First-principles data

crystal; space group; case; method; result
K₂MoO₂S₂ (potassium dioxodithiomolybdate); C2/c; (001)-oriented surface, film 12.3 angstroms in thickness; PBEsol; specific surface energy 0.14 J/m^2
Sc₄CSeS; Imma; -; PBEsol; density of states within about 0.4 eV of the Fermi energy 0.580 states/eV per atom